First-principles data

At the r2SCAN+rVV10 level, Cu3VO4 (space group I-42m, No. 121) shows a density of 5.59 g/cm³, an energy above competing phases of 64 meV/atom and a cohesive energy of 4.95 eV/atom.
According to r2SCAN+rVV10, Na3SrNbO5 (space group C2/m, No. 12) has a computed least direct gap of 3.96 eV.